| Crystal | Space group | System | Functional | Remark | Result |
|---|---|---|---|---|---|
| TiPtHg | P4/nmm, tetragonal | constrained to the TiPtAu lattice | SG4 | - | mean density of states in a window of roughly ±0.2 eV centred on EF 0.936 states/eV per atom |
| Nb₄Mn | I4/m, tetragonal | - | AM05 | - | mean density of states in a window of roughly ±0.2 eV centred on EF 0.917 states/eV per atom |
| NbRh₂Al₃ | P4/mmm, tetragonal | +1% (001) biaxial strain | OFR2 | - | mean density of states in a window of roughly ±0.2 eV centred on EF 0.390 states/eV per atom; strain-induced change in total energy 2.297 meV per atom; average in-plane stress (tensile positive) 2.677 GPa |
| MgNiP | P-6m2 | - | r²SCAN | - | mean density of states in a window of roughly ±0.2 eV centred on EF 0.384 states/eV per atom; average Fermi velocity 7.216 10⁵ m/s; Drude ħω_p (rms average over x, y and z) 6.205 eV; Drude plasma frequency for light polarized in the basal plane 6.851 eV; c-axis unscreened plasma energy 4.649 eV; direction-averaged resistivity scaling figure of merit (ρ0λ) 9.911 10⁻¹⁶ Ω m² |
| Au2Br3Cl | Pm | - | optB86b-vdW | - | mean density of states in a window of roughly ±0.2 eV centred on EF 0.725 states/eV per atom |
| Zr₂NS | P6₃/mmc, hexagonal | - | rSCAN | - | mean density of states in a window of roughly ±0.2 eV centred on EF 0.383 states/eV per atom |
| TaNiCu₂ | P4mm, tetragonal | - | HISS | - | mean density of states in a window of roughly ±0.2 eV centred on EF 0.411 states/eV per atom; average Fermi velocity 5.245 10⁵ m/s |
| BaSc2Ag3 | P4/mmm | on the lattice of BaY2Ag3 | DFT-LDA | - | mean density of states in a window of roughly ±0.2 eV centred on EF 0.944 states/eV per atom |
| MoNi4 | I4/m | - | GGA-PBEsol | - | mean density of states in a window of roughly ±0.2 eV centred on EF 1.031 states/eV per atom |
| InGeGaTe₃ | I4mm, tetragonal | - | DFT-LDA | doubtful: the average over energy may be far from the value at the Fermi level itself, and can even change the other way | mean density of states in a window of roughly ±0.2 eV centred on EF 0.398 states/eV per atom |
| Zn2SeTe | R-3m | on the lattice of Sn2SeTe | DFT-LDA | - | mean density of states in a window of roughly ±0.2 eV centred on EF 0.858 states/eV per atom |
| LaZnIn₂ | P4/mmm, tetragonal | - | GGA-PBEsol | - | mean density of states in a window of roughly ±0.2 eV centred on EF 0.435 states/eV per atom; average Fermi velocity 6.442 10⁵ m/s; isotropic shear modulus μ (Hill approximation) 37.86 GPa; aggregate Young's modulus Y (VRH) 93.88 GPa; C11 100.9 GPa; C12 36.49 GPa |